DFT results

Crystal; System; Method; Remark; Lower-limit uptake-rate ratio of bare silicon to Al2O3 at 600 °C (log10 scale)
bare Si(100) in the p(2×2) buckled-dimer reconstruction relative to OH-terminated amorphous Al2O3 (7.2 groups/nm²); initial uptake of SiH4 with no inhibitor, p_precursor = 10 Pa; transition-state theory on rev-vdW-DF2//r²SCAN+rVV10 (no better than guessing on published processes); "this method missed its lab check on sticking probabilities; first steps on ideal surfaces, not a film's selectivity; one patch of a glass that a learned potential made; the limits are for a further step that takes 1 s or no time; the slab has a lower form; this approach missed its lab check on selectivity; uptake on Al2O3 is rough"; 1.4